Relaxed structures from a DFT study of a free-standing 1.19 nm thick (111) film of Ag (Fm-3m); 5 atomic layers, with 6.9 N atoms/nm² adsorbed in an ordered layer on the top face

They can include metastable forms, forms that only their symmetry keeps from distorting, and reference structures, such as a clean host or a free molecule. Many lattices were held, and may come from another functional.

A film (10 Ag and 1 N atoms), relaxed in PBEsol:
11
Lattice="4.3541 2.5138 0 -1.4514 2.5138 0 0 0 24.5" pbc="T T F"
Ag 1.468 0.851 7.677
Ag 2.916 3.362 7.671
Ag 0.013 0.016 9.966
Ag 1.467 2.534 9.975
Ag -0.007 1.714 12.28
Ag 2.894 1.717 12.283
Ag 1.447 0.933 14.592
Ag 2.887 3.442 14.587
Ag 0.037 0.148 16.863
Ag 1.319 2.565 16.97
N 2.908 1.808 17.954

A film (10 Ag and 1 N atoms), relaxed in PBEsol:
11
Lattice="4.3541 2.5138 0 -1.4514 2.5138 0 0 0 24.5" pbc="T T F"
Ag 1.467 0.849 7.644
Ag 2.914 3.36 7.639
Ag 0.014 0.01 9.934
Ag 1.469 2.526 9.941
Ag 0.004 1.68 12.248
Ag 2.905 1.679 12.249
Ag 1.464 0.847 14.564
Ag 2.906 3.356 14.551
Ag 0.052 0.032 16.832
Ag 1.336 2.449 16.943
N 2.926 1.691 17.928

A film (10 Ag and 1 N atoms, net moment 0.3 μB), relaxed in r2SCAN:
11
Lattice="4.3541 2.5138 0 -1.4514 2.5138 0 0 0 24.5" pbc="T T F"
Ag 1.466 0.848 7.518
Ag 2.914 3.36 7.506
Ag 0.008 0.006 9.865
Ag 1.464 2.523 9.872
Ag 0.006 1.681 12.237
Ag 2.905 1.679 12.239
Ag 1.464 0.847 14.613
Ag 2.907 3.356 14.588
Ag 0.055 0.034 16.923
Ag 1.344 2.454 17.046
N 2.926 1.691 18.067

A film (10 Ag and 1 N atoms), relaxed in PBEsol:
11
Lattice="4.3541 2.5138 0 -1.4514 2.5138 0 0 0 24.5" pbc="T T F"
Ag 1.466 0.848 7.628
Ag 2.919 3.363 7.639
Ag 0.022 0.014 9.939
Ag 1.464 2.522 9.923
Ag 2.9 1.676 12.228
Ag 0.01 1.683 12.258
Ag 2.898 3.35 14.526
Ag 1.47 0.85 14.577
Ag 4.273 2.468 16.833
Ag 1.553 2.574 16.979
N 1.39 0.804 17.943

A film (10 Ag and 1 N atoms, net moment 0.3 μB), relaxed in r2SCAN:
11
Lattice="4.3541 2.5138 0 -1.4514 2.5138 0 0 0 24.5" pbc="T T F"
Ag 1.464 0.847 7.497
Ag 2.918 3.362 7.512
Ag 0.015 0.01 9.868
Ag 1.458 2.519 9.855
Ag 0.006 1.681 12.243
Ag 2.902 1.677 12.218
Ag 1.465 0.847 14.609
Ag 2.893 3.347 14.574
Ag 4.285 2.475 16.923
Ag 1.558 2.577 17.087
N 1.401 0.81 18.087
